We ran r2SCAN on a neutral Ca vacancy in CaRu4Sn6 (I-42m) (Ca-rich) and found that its E_f (unrelaxed) is 3.65 eV and its change in total magnetic moment is 0.0 μB.
When a neutral O vacancy in BaTa2O6 (P-31m) (O-rich) is calculated with r2SCAN, the E_f (unrelaxed) is 6.44 eV and the change in total magnetic moment is 0.0 μB.
When the neutral vanadium vacancy in alpha-Zn3V2O8 (V-rich chemical potentials) is calculated with r2SCAN, the E_f (unrelaxed) is 16.42 eV and the change in total magnetic moment is 1 μB.
When a neutral Mg vacancy in Mg2Ti3O8 (P63mc) (site 2b at 1/3 2/3 0, Mg-rich) is calculated with r2SCAN, the E_f (unrelaxed) is 10.05 eV and the change in total magnetic moment is 2 μB.
When the neutral Nb vacancy in Y6NbO12 (R-3, No. 148) (Nb-rich chemical potentials) is calculated with r2SCAN, the E_f (unrelaxed) is 18.67 eV.
When a neutral P vacancy in Ge3Si2O(PO4)6 (P-31c) (P-rich) is calculated with r2SCAN, the E_f (unrelaxed) is 16.19 eV and the change in total magnetic moment is 1 μB.
We ran r2SCAN on the neutral Cu vacancy in La3CuO6 (P2/m, No. 10) (Cu-rich chemical potentials) and found that its E_f (unrelaxed) is 6.10 eV and its change in total magnetic moment is 1 μB.
When the neutral Se vacancy in wurtz-stannite Cu2MgSiSe4 (2a site (0, 0.7, 0.34), Se-rich conditions) is calculated with r2SCAN, the E_f (unrelaxed) is 3.81 eV and the change in total magnetic moment is 0.0 μB.
When the neutral F vacancy in sellaite (MgF2) (F-rich chemical potentials) is calculated with r2SCAN, the E_f (unrelaxed) is 7.30 eV and the change in total magnetic moment is 1 μB.
When the neutral Bi vacancy in orthorhombic SrBi2Ta2O9 (Cmc21, No. 36) (Bi-rich chemical potentials) is calculated with r2SCAN, the E_f (unrelaxed) is 9.09 eV and the change in total magnetic moment is 1 μB.
We ran r2SCAN on the neutral La vacancy in La3Pt2Zn2Ge4 (Immm, No. 71) (4j site at (0.5, 0, 0.36), La-rich conditions) and found that its E_f (unrelaxed) is 4.53 eV and its change in total magnetic moment is 0.0 μB.
When a neutral lattice vacancy in W (Pm-3n, No. 223) (W-rich chemical potential, lattice site 6c, frac. coords. [0.25, 0, 0.5]) is calculated with r2SCAN, the E_f (unrelaxed) is 4.09 eV and the change in total magnetic moment is 0.0 μB.
We ran r2SCAN on the neutral O vacancy in LaInOSe2 (Aem2, No. 39) (O-rich chemical potentials) and found that its E_f (unrelaxed) is 6.19 eV and its change in total magnetic moment is 0.0 μB.
When a neutral Ga vacancy in Ga4Al5 (Cmmm) (Ga-rich) is calculated with r2SCAN, the E_f (unrelaxed) is 0.52 eV.
When a neutral O vacancy in fergusonite YNbO4 (C2/c) (site 8f at 0.25 0.47 0.2, O-rich) is calculated with r2SCAN, the E_f (unrelaxed) is 6.24 eV and the change in total magnetic moment is 0.0 μB.
We ran r2SCAN on the neutral Zn vacancy in stannite Cu2ZnGeS4 (I-42m, No. 121) (Zn-rich chemical potentials) and found that its E_f (unrelaxed) is 2.37 eV and its change in total magnetic moment is 0.0 μB.
When the neutral Pd vacancy in Ba2Pd2Al3 (C2/m, No. 12) (Pd-rich chemical potentials) is calculated with r2SCAN, the E_f (unrelaxed) is 2.59 eV and the change in total magnetic moment is 0.0 μB.
When the neutral P vacancy in farringtonite-type Co3(PO4)2 (P-rich chemical potentials) is calculated with r²SCAN+U, the E_f (unrelaxed) is 16.01 eV and the change in total magnetic moment is 1 μB.
We ran r2SCAN on the neutral Se vacancy in Ag3BiSe4 (C2/m, No. 12) (Wyckoff site 4h, x = 0, y = 0.24, z = 0.5, selenium-rich growth) and found that its E_f (unrelaxed) is 1.24 eV and its change in total magnetic moment is 0.0 μB.
When the neutral Cu vacancy in CaCuO2 (Cmmm, No. 65) (Cu-rich chemical potentials) is calculated with r2SCAN (remark: Another defect let the crystal relax to a form that is 9 meV per atom lower, so the crystal is unstable at 0 K, and these numbers are for the undistorted form), the E_f (unrelaxed) is 2.92 eV and the change in total magnetic moment is 1 μB.
We ran r2SCAN on the neutral Se vacancy in MgZnSeS (R3m, No. 160) (Se-rich chemical potentials) and found that its E_f (unrelaxed) is 4.65 eV and its change in total magnetic moment is 0.0 μB.
We ran r²SCAN+rVV10 on a neutral W vacancy in WMoS4 (P-6m2) (W-rich) and found that its E_f (unrelaxed) is 7.09 eV and its change in total magnetic moment is 0.0 μB.
We ran r2SCAN on the neutral Zn vacancy in MgZn7O8 (P3m1, No. 156) (Zn-rich growth, 1b site at fractional coordinates 1/3, 2/3, 0.5) and found that its E_f (unrelaxed) is 6.71 eV and its change in total magnetic moment is 2 μB.
We ran r2SCAN on the neutral Bi vacancy in parkerite-type Rh3Bi2S2 (Wyckoff position 4i (0.49, 0, 0.22), Bi-rich limit) and found that its E_f (unrelaxed) is 1.87 eV and its change in total magnetic moment is 0.0 μB.
When a neutral Ca vacancy in CaMo6S8 (R-3) (Ca-rich) is calculated with r2SCAN, the E_f (unrelaxed) is 5.07 eV and the change in total magnetic moment is 0.0 μB.
When the neutral Se vacancy in MgZn3Se4 (P-43m, No. 215) (Se-rich chemical potentials) is calculated with r2SCAN, the E_f (unrelaxed) is 4.60 eV and the change in total magnetic moment is 0.0 μB.
When the neutral Zr vacancy in ZrIn3 (I4/mmm, No. 139) (Zr-rich chemical potentials) is calculated with r2SCAN, the E_f (unrelaxed) is 1.64 eV and the change in total magnetic moment is 0.0 μB.
We ran r2SCAN on the neutral Al vacancy in Ca2Al2O5 (Ima2, No. 46) (Al-rich growth, Wyckoff site 4b at x = 0.25, y = 0.57, z = 0.04) and found that its E_f (unrelaxed) is 13.02 eV and its change in total magnetic moment is 1 μB.
We ran r²SCAN+rVV10 on a neutral Ag vacancy in AgIn3P2Se2 (P-4m2) (Ag-rich) and found that its E_f (unrelaxed) is 0.92 eV.
When the neutral S vacancy in Sr2SnS4 (Ama2, No. 40) (S-rich chemical potential, lattice site 8c, frac. coords. [0.05, 0.27, 0.16]) is calculated with r²SCAN+rVV10, the E_f (unrelaxed) is 2.75 eV and the change in total magnetic moment is 0.0 μB.
When a neutral Ca vacancy in CaAs2O6 (P-31m) (Ca-rich) is calculated with r2SCAN, the E_f (unrelaxed) is 13.11 eV and the change in total magnetic moment is 2 μB.
We ran r2SCAN on a neutral Al vacancy in FeAl3Si2 (Pbcn) (site 8d at 0.14 0.37 0.14, Al-rich) and found that its E_f (unrelaxed) is 2.07 eV and its change in total magnetic moment is 0.0 μB.